Computed values

crystal & symmetry & system & method & result \\
\hline
monoclinic Cd₄SSeTe₂ & #6 & - & MACE-MPA-0 (machine-learned potential) & lowest q = 0 optical phonon frequency ν$_{opt}$ (minus sign if imaginary) 34.69 cm-1 \\
GaAlNAs & R3m & - & PET-OMat-S (machine-learned potential) & volume 19.2 A^3/atom \\
W$_{2}$SSe$_{3}$ & C2/m & +3% [010]/[100] shear strain & rev-vdW-DF2 & harmonic average of the effective mass of holes over crystal directions 0.883 mₑ; E$_{strain}$ 1.029 meV/atom; shear stress 0.537 GPa \\
Ga$_{2}$Te$_{2}$S & - & ultrathin sheet, in the unit cell of In$_{2}$Te$_{2}$S & DFT-PBE & vacuum work function 5.42 eV \\